{"formula": "Al2O3 on Si(001)", "case": "O atom (bonded to 2 Si at 1.65 to 1.67 Å with an angle of 146°; 2.0 Å from the defect's centre; 0.1 Å into the Si from the interface) at a Si dangling bond (backed by two Si and one O) with added F (charge 0; 0.2 Å into the Si from the interface) in a stack", "xc": "PBEsol ΔSCF on HSE06 geometries", "remark": "atoms' shifts narrowly missed their lab check; one small model of the interface", "O 1s chemical shift relative to the same atom in the absence of the defect [eV]": 0.20, "O 1s chemical shift due to initial-state effects, relative to the same atom in the defect-free system [eV]": 0.19, "ΔE_B^final(O 1s), screening term only, vs. the same atom without the defect [eV]": 0.01}
{"formula": "α-Al2O3", "sg": "R-3c, rhombohedral", "case": "Ca replacing Al, charge +1, spin 1, about C1 symmetry, nucleus: Ca with 6 O at 2.08 to 2.29 Å, part of the defect, 4.08 Å from the atom with the most spin", "xc": "HSE06", "remark": "the isotropic part lacks core polarization", "smallest principal ⁴³Ca hyperfine interaction constant by absolute value [MHz]": -8.19, "intermediate-magnitude principal value of the ⁴³Ca hyperfine tensor [MHz]": -11.8, "⁴³Ca hyperfine tensor eigenvalue of largest absolute value [MHz]": -15.0}
{"formula": "Σ85 (11 7 0)[001] symmetric tilt grain boundary in bcc Mo", "xc": "r2SCAN", "remark": "not checked against measurements", "ideal work of separation referenced to relaxed pristine surfaces [J m-2]": 4.55, "work of separation of the perfect crystal along the grain boundary planes [J m-2]": 6.57}
{"formula": "a-In–Ga–Zn–O with cation ratio In:Ga:Zn = 2:3:1", "case": "O atom (bonded to 2 In, 1 Ga and 1 Zn at 2.06 to 2.22 Å), undefected host, quenched structure no. 8", "xc": "r2SCAN", "remark": "such values missed their lab check; a learned potential made the glass", "electric quadrupole coupling constant C_Q of the O-17 nucleus [MHz]": -1.72, "asymmetry parameter of the nuclear quadrupole interaction": 0.41}
{"formula": "the reaction SiCl* + H* → HCl* + Si* on Ni-terminated δ-Ni2Si(100) (axes b < a < c) precovered with 15.3 Si per nm²", "case": "1.05 nm² cell", "xc": "RPBE//rev-vdW-DF2", "remark": "the barrier may be too high, as the path starts above the reactants' lowest state; it binds differently on the clean surface", "difference in gas-referenced transition-state energy between the covered and clean surfaces (covered − clean) [eV]": 0.89}
{"formula": "second intermediate in the aqueous cleavage of the B-O bond of BF2-OSi(OH)3 (a cluster model of borosilicate glass) by H2F3⁻", "case": "3 further explicit waters, etchant at 1 mol/L, associative path; at this point: adduct", "xc": "ωB97M-V/SMD//B3LYP-D4", "Wiberg bond order between the central B and the leaving O": 0.61, "charge of the central B in Knizia's intrinsic atomic orbital scheme [e]": 1.04, "leaving-oxygen IAO charge [e]": -0.77}
{"formula": "TiSi", "sg": "Pnma", "case": "interstitial He, most stable site, He next to 4 Ti and 2 Si", "xc": "r2SCAN", "closest He-Ti contact [angstrom]": 1.87, "closest He-Si contact [angstrom]": 2.33, "distance from He to the nearest ideal Ti lattice site [angstrom]": 1.80}
{"formula": "product-side complex on the gas-phase ligand-exchange pathway from WBr5 + Al(CH3)3 to W(CH3)Br4 + Al(CH3)2Br", "case": "doublet state", "xc": "PBE0-D3(BJ)//ωB97X-D3(BJ)", "remark": "not checked against measurements; strong spin-orbit coupling is left out", "relative enthalpy ΔH at 298 K (isolated reactants taken as zero) [kJ/mol]": -146.6}
{"formula": "TaBr adsorbed on the Al-terminated Al3Ta(110) surface precovered with 6.5 Al atoms/nm²", "case": "in-plane cell area 1.4 nm²", "xc": "rev-vdW-DF2", "remark": "this method missed its lab check on clean surfaces", "formation energy referenced to solid Ta and gas-phase HBr and H2 [eV]": -0.80, "change in adsorption energy relative to the clean surface (positive = weaker binding) [eV]": -0.56}
{"formula": "Si-O bond breaking by H3PO4(aq) in SiO2 modeled as a SiF3-OSi(OH)3 cluster", "case": "4 additional explicit water molecules, 1 M etchant, associative mechanism", "xc": "PBE0-D3(BJ)/SMD//B3LYP-D4", "remark": "this method missed its lab check; the vibrations don't confirm a saddle", "Gibbs free energy barrier at 25 °C (largest rise from the reactants or any preceding minimum) [kJ/mol]": 42.1, "log10 of the Eyring rate constant per bond (s⁻¹) at 25 °C and 1 M etchant": 5.4}
{"formula": "antiferrodistortive SrTiO3", "case": "vanadium replacing Ti, charge 0, spin 1/2, about C1 symmetry, nucleus: O with 1 Ti at 1.89 Å, 1 V at 1.99 Å and 2 Sr at 2.68 to 2.74 Å, 1.99 Å from the atom with the most spin, mean of 2 alike", "xc": "r2SCAN on HSE06 geometries", "remark": "some of the distortion may be the host's own", "¹⁷O NQCC [MHz]": -1.71, "∫(ρ↑ − ρ↓) dV over the atom's Voronoi cell [electrons]": 0.014}
{"formula": "reaction Rh(hfac)(CO)2* + H* → Rh(CO)2* + Hhfac* on Rh(100)", "case": "Hhfac: hexafluoroacetylacetone (enol), hfac: hexafluoroacetylacetonate", "xc": "r2SCAN+rVV10//rev-vdW-DF2", "remark": "the same calculation in rev-vdW-DF2 missed its lab check", "reaction barrier referenced to the separately adsorbed reactants [eV]": 1.67}
{"formula": "wurtzite AlN", "sg": "P63mc, hexagonal", "case": "W replacing Al, overall spin moment 0 μB when the defect charge is +3, 1 μB when it is +2", "xc": "HSE06", "generalized coordinate change ΔQ, charge states +3/+2 [amu^½ Å]": 1.49, "peak atomic displacement for the +3/+2 charge-state pair [angstrom]": 0.08}
{"formula": "the aqueous cleavage of the Ti-O bond of Ti(OH)3-OTi(OH)3 (a cluster model of TiO2) by H2SO4", "case": "3 further explicit waters, etchant at 1 mol/L, its parts already together, a path on which the metal first binds the new group", "xc": "ωB97M-V/SMD//B3LYP-D4", "remark": "this method missed its lab check; the metal has fewer neighbors than in many solids, so may react far more easily than its film; the metal may hold too few waters; ωB97M-V's barriers on metals are below measured ones; forms with a further bridge, which can be much lower, were left out", "Gibbs free energy barrier at 25 °C (largest rise from the reactants or any preceding minimum) [kJ/mol]": 38.0, "log10(k_Eyring/s⁻¹) per bond at 25 °C with 1 mol/L pre-associated etchant": 6.1}
{"formula": "ferroelectric orthorhombic HfO2", "case": "complex of Si replacing Hf and Ti replacing Hf, charge +1, spin 1/2, about C1 symmetry, nucleus: Si with 6 O at 1.77 to 1.86 Å, part of the defect, 1.83 Å from the atom with the most spin", "xc": "r2SCAN on HSE06 geometries", "remark": "a lower, rearranged state exists; the electron may be partly the host's own", "∫(ρ↑ − ρ↓) dV over the atom's Voronoi cell [electrons]": -0.013}
{"formula": "a-In–Ga–Zn–O with cation ratio In:Ga:Zn = 3:1:2", "case": "O atom (bonded to 3 In and 1 Ga; 3.05 Å from the defect) at an O vacancy holding one H (charge -1; as H on metal; the missing O was bonded to 1 In and 2 Zn; nearest metals Zn at 1.8 Å, In at 1.9 Å, Zn at 1.9 Å, In at 3.1 Å and Ga at 3.5 Å)", "xc": "r2SCAN", "remark": "such values missed their lab check; a learned potential made the glass; it may ionize in a larger cell; metals trap two of the electrons, and in HSE06 such forms are almost never as stable as charge +1", "electric quadrupole coupling constant C_Q of the O-17 nucleus [MHz]": 3.36, "asymmetry parameter of the nuclear quadrupole interaction": 0.51}
{"formula": "the gas-phase ligand exchange Ru(acac)2(CO)2 + BH3 → RuH(acac)(CO)2 + BH2OC(CH3)(CHC(CH3)(O))", "case": "acac: acetylacetonate", "xc": "ωB97M-V//ωB97X-D3(BJ) (ωB97X-V for some structures)", "remark": "not checked against measurements", "TS enthalpy at 298 K relative to separated reactants (singlet pathway, step 1 of 2) [kJ/mol]": -19.4}
{"formula": "bare Ru(0001)", "case": "reaction WF6 → WF5* + F* (dissociative adsorption), 1.01 nm² cell", "xc": "r2SCAN+rVV10", "remark": "this method missed its lab check on barriers; a higher saddle may lie on the way; the saddle covers only a later part of the step; the saddle covers only part of the step", "reverse barrier [eV]": 0.23}
{"formula": "monoclinic Ga2O3", "case": "complex of Ca replacing Ga and Hf replacing Ga, charge +1, spin 1/2, on the Ga site with 6 O at a mean 2.00 Å and the Ga site with 6 O at a mean 2.00 Å, about C1 symmetry, nucleus: O with 3 Ga at 1.84 to 1.97 Å, 2.77 Å from the atom with the most spin", "xc": "HSE06", "atomic p spin population ρ_p (PAW sphere) [electrons]": 0.060}
{"formula": "hydroxyl-covered anatase TiO2(001) with a terminal OH density of 4.7 × 10¹⁴ cm⁻²", "case": "surface O atom (bonded to 2 Ti, and to Ti of the adsorbate; 1.0 Å below the adsorbate-free surface's top heavy atom) beside the adsorbed product of the step O-H* + TiCl4 → O-TiCl3* + HCl, adsorption density 0.78 nm⁻²", "xc": "r2SCAN ΔSCF on r2SCAN+rVV10 geometries", "remark": "its lab check passed, but had no case like this; the real surface's full reconstruction is left out; the product may have lower forms", "O 1s binding energy (referenced to the vacuum level of the adsorbate-free surface, calibrated to one measured line) [eV]": 535.93, "O 1s binding energy shift relative to the substrate peak [eV]": 0.27, "initial-state contribution to the O 1s core-level shift relative to the substrate peak [eV]": 0.13, "final-state component of the O 1s CLS (referenced to the substrate line) [eV]": 0.14}
{"formula": "a-In–Ga–Zn–O with cation ratio In:Ga:Zn = 2:1:1", "case": "In atom (neighbours O at 2.08, 2.15, 2.18, 2.18, 2.22 and 2.30 Å; nearest metal Zn at 2.93 Å; 4.99 Å from the defect) at an O vacancy holding one H (charge 0; as H on metal; the missing O was bonded to 2 In and 1 Ga; nearest metals In at 1.7 Å, Ga at 2.0 Å, In at 2.2 Å, Zn at 3.8 Å and In at 3.9 Å)", "xc": "HSE06 on r2SCAN geometries", "remark": "a learned potential made the glass; it may ionize in a larger cell; this form is never the stable one in HSE06", "spin-up minus spin-down s-electron count in the atomic PAW sphere [electrons]": 0.001, "p-electron spin moment of the atom within its PAW sphere [electrons]": 0.000, "d-projected spin population within the atomic PAW sphere [electrons]": 0.000}
{"formula": "gas-phase reaction MoO2(acac)2 + SiH(NH2)3 → MoH(O)(OSi(NH2)3)(acac)2", "case": "second reactant: a molecular model of a hydride on nitride; surface modeled: silicon nitride; acac: acetylacetonate", "xc": "ωB97M-V//ωB97X-D3(BJ)", "remark": "not checked against measurements; a species has a lower, rearranged form", "298 K reaction enthalpy [kJ/mol]": -49.3, "molar Gibbs energy change on reaction at 100 °C and a pressure of 1 bar [kJ/mol]": 28.5, "molar Gibbs energy change on reaction at 200 °C and a pressure of 1 bar [kJ/mol]": 49.9, "molar Gibbs energy change on reaction at 300 °C and a pressure of 1 bar [kJ/mol]": 71.2, "molar Gibbs energy change on reaction at 400 °C and a pressure of 1 bar [kJ/mol]": 92.4}
{"formula": "Ge-Ge + O complex at a regular bond near the GeO2/Ge(001) interface", "case": "1.1 Å from interface 1 on the Ge side", "xc": "HSE06", "remark": "one site in one model; shallow levels aren't counted", "Fermi-level-independent charge state within the band gap of Ge [e]": 0.00}
{"formula": "4H-SiC", "case": "complex of a C-on-Si antisite and Ti replacing Si, 4H polytype, charge -1, spin 1/2, on the quasi-cubic site of Si and the quasi-cubic site of Si, about C1 symmetry, nucleus: Ti with 4 C at 2.05 to 2.10 Å, part of the defect and with the most spin", "xc": "DD-PBE0 on HSE06 geometries", "∫(ρ↑ − ρ↓) dV over the atom's Voronoi cell [electrons]": 0.710}
{"formula": "SiO2 α-quartz (0001) with 9.7 Q2 silanols per nm², subsequently modified by adding 0.7 HF per nm²", "case": "recoil ejection of H2O from the surface, E_recoil = 0.7894 eV applied to H2O as a whole along the outward surface normal, no covalent bond to the surface, O 0.68 Å below the topmost atom, 1.44 nm² surface cell, 0 K, one trajectory", "xc": "r2SCAN molecular dynamics", "remark": "may be off, as the trajectory didn't conserve energy well", "local moment μ(H2O) (within atomic spheres, t = 17.8 fs) [μ_B]": 0.00, "local moment μ(H2O) (within atomic spheres, t = 37.3 fs) [μ_B]": 0.00, "local moment μ(H2O) (within atomic spheres, t = 61.3 fs) [μ_B]": 0.00, "local moment μ(H2O) (within atomic spheres, t = 88.3 fs) [μ_B]": 0.00}
{"formula": "amorphous GaZnO_x (Ga/Zn = 1/2)", "case": "O atom (bonded to 1 Ga and 3 Zn; 3.36 Å from the defect) at an O vacancy holding one H (charge -1; as H on metal; the missing O was bonded to 1 Ga and 3 Zn; nearest metals Zn at 1.7 Å, Ga at 1.9 Å, Zn at 1.9 Å, Zn at 2.0 Å and Zn at 3.5 Å)", "xc": "r2SCAN", "remark": "such values missed their lab check; a learned potential made the glass; it may ionize in a larger cell; metals trap two of the electrons, and in HSE06 such forms are almost never as stable as charge +1", "electric quadrupole coupling constant C_Q of the O-17 nucleus [MHz]": -2.32, "asymmetry parameter of the nuclear quadrupole interaction": 0.88}
{"formula": "a-InGaZnO4 (6.9 OH/nm²)", "case": "band of the Zn-O stretch of OH bonded to two Zn (one mode per cell) at the reacting site after the step O-AlCl2* + H2O → O-AlCl(OH)* + HCl (earlier: AlCl3 monomer binds at O-H and loses Cl as HCl), in-plane cell area of 1.2 nm²", "xc": "rev-vdW-DF2", "remark": "not checked against measurements; one small patch, and a learned potential made the glass; the product may have lower forms; less sure, as it couples to atoms that were held", "surface-normal component of the infrared intensity per cell [km/mol]": 0.4}
{"formula": "O/W(110) at a coverage of 1.2 atoms/nm²", "case": "recoil ejection of WO from the surface, kick along the outward normal to the group WO as a whole with ligands that it shared with its neighbours, which has 10 W-W and 2 O-W bonds to the surface and whose W lies 1.16 Å below the highest atom, 0.85 nm² cell at 0 K", "xc": "PBEsol on r2SCAN geometries", "remark": "the same calculation in r2SCAN missed its lab check on differences between elements' cohesive energies", "ΔE for removal of neutral WO to infinity (all atoms frozen) [eV]": 13.62}
{"formula": "amorphous InZnO_x (In/Zn = 1/5)", "case": "O atom (bonded to 1 In and 3 Zn; 3.45 Å from the defect) at an O vacancy (charge 0; the missing O was bonded to 1 In and 3 Zn; nearest metals Zn at 1.6 Å, Zn at 2.1 Å, Zn at 2.3 Å, In at 2.6 Å and Zn at 3.3 Å)", "xc": "r2SCAN", "remark": "such values missed their lab check; a learned potential made the glass; the sign means little, as η is near 1", "electric quadrupole coupling constant C_Q of the O-17 nucleus [MHz]": 2.24, "asymmetry parameter of the nuclear quadrupole interaction": 0.95}
{"formula": "OH/H-terminated Si0.5Ge0.5(100) (OH on Si and H on Ge of each dimer, alternating sides along the row)", "case": "Cl atom (bonded to Ge of the surface) of reacted Cl2 (split into Cl (on Ge) and Cl (on Si)), adsorption density 0.82 nm⁻²", "xc": "r2SCAN ΔSCF on r2SCAN+rVV10 geometries", "remark": "not checked against measurements; one random arrangement of the alloy; other products may be lower", "chemical shift ΔE_b of the chlorine 2p3/2 binding energy relative to chlorine bonded to chlorine in Cl2 vapour [eV]": -4.69, "initial-state part of the Cl 2p3/2 XPS chemical shift relative to chlorine bonded to one neighboring chlorine in Cl2 vapor [eV]": -2.02, "final-state part of ΔBE(Cl 2p3/2) vs. Cl bonded to Cl in Cl2(g) [eV]": -2.67}
{"formula": "Ir(111) with no preadsorbed species", "case": "band of the bend of IrH bonded to 9 Ir (the higher in wavenumber of 2 such; one mode per cell) at the reacting site before the step Et* + H* → C2H6 (earlier: C2H6 dissociates at a bond to H), in-plane cell area of 1.0 nm²", "xc": "rev-vdW-DF2", "remark": "such values missed their lab check in r2SCAN+rVV10", "harmonic frequency [cm-1]": 451}
{"formula": "loss of Cl⁻ from TeCl(NiPr2) on gas-phase electron attachment to leave neutral Te(NiPr2)", "xc": "r2SCAN-D4//ωB97X-D3(BJ)", "remark": "not checked against measurements", "thermochemical onset at 0 K [eV]": -0.85}